Calculated properties

Within SOGGA11, bismuth incorporated on the antimony sublattice (BiSb) in NiBa3Sb2O9 (P-3m1) (1 in 4) is found to have a total spin magnetic moment of the cell of 2 μ_B and a largest on-site spin moment of 1.595 μ_B.

Within HSEsol+SOC, Bi3Au3Ba (0001) (P6_3/m) (7.2 Å film) (remark: doubtful: this k-mesh is coarse for a metal) is found to have an E_vac − E_CBM of 3.71 eV.

Within r2SCAN+D3(BJ), the (100) surface of ScAgSe2 (P212121) (9.9 Å film) is found to have an E_vac − E_CBM of 4.28 eV.

Within GGA-PBEsol, silver incorporated on the aluminum sublattice (AgAl) in D03 AlCu3 (1 in 8) is found to have a near-Fermi-level density of states (DOS, window half-width ≈ 0.4 eV) of 0.271 states/eV per atom.

GeSiC (P1) was studied in optPBE-vdW, where its near-Fermi-level density of states (DOS, window half-width ≈ 0.4 eV) equals 0.147 states/eV per atom.

The (11-20) surface of K2MgCoH6 (P-3m1) (5.7 Å film) was studied in r2SCAN+rVV10, where its near-Fermi-level density of states (DOS, window half-width ≈ 0.2 eV) equals 0.431 states/eV per atom.

WSiC2 (11-20) (R3m) (6.2 Å film) was studied in r2SCAN meta-GGA, where its surface energy per unit area equals 2.06 J m⁻².

Within r2SCAN meta-GGA, AlIn5As4Sb2 (Pm) is found to have a volume per atom of 29.7 Å³ per atom.

Within r2SCAN+D3(BJ)-ATM, OsCsNO3 (010) (Pnma) (3.6 Å film) is found to have an IP of 7.01 eV.

CoTi4 (I4/m) was studied in MS-PBEl, where its near-Fermi-level density of states (DOS, window half-width ≈ 0.4 eV) equals 1.237 states/eV per atom.

A neutral Hf vacancy in CaHfCu4Al2 (P-6m2) (32-atom cell) was studied in HISS, where its near-Fermi-level density of states (DOS, window half-width ≈ 0.4 eV) equals 0.332 states/eV per atom.

Sn6Ru4Gd (001) (I-42m) (9.8 Å film) was studied in r2SCAN meta-GGA (remark: doubtful: it includes the strain energy of another functional's geometry), where its surface energy per unit area equals 1.54 J m⁻².

Within r2SCAN meta-GGA, MoWC (10-10) (P-3m1) (5.3 Å film) is found to have a workfunction of 3.80 eV.

Ge substituting for Ga in Pt4GaSi (P4/mmm) (1 in 4) was studied in PET-OMAD-S (machine-learned potential), where its substitutional energy equals 0.32 eV.

Within r2SCAN meta-GGA, the (001) surface of Ag2Cu (P4/nmm) (11.1 Å film) is found to have a near-Fermi-level density of states (DOS, window half-width ≈ 0.2 eV) of 0.278 states/eV per atom.

Within r2SCAN+D3(BJ), arsenic incorporated on the nitrogen sublattice (AsN) in delta′-niobium mononitride (1 in 18) is found to have a near-Fermi-level density of states (DOS, window half-width ≈ 0.4 eV) of 0.219 states/eV per atom.